Within r²SCAN+rVV10, Au2HfS3 (C2/m) is found to have a ρ of 8.11 g cm⁻³, a decomposition energy (negative if stable) of 175 meV per atom and a cohesive energy E_c of 4.68 eV atom⁻¹.
Sr₂CaSe (strontium calcium selenide) (P4/nmm) was studied in PBEsol, where its V/N equals 39 Å³ per atom.
PtSnS2 (Pc) was studied in r²SCAN+rVV10, where its ρ equals 7.45 g cm⁻³, its decomposition energy (negative if stable) equals 40 meV per atom and its cohesive energy E_c equals 4.49 eV atom⁻¹.
Li₂InAlGe₂ (lithium indium aluminum germanide) (P4̄m2) was studied in r2SCAN, where its ρ equals 4.32 g cm⁻³, its decomposition energy (negative if stable) equals 6 meV per atom and its cohesive energy E_c equals 3.15 eV atom⁻¹.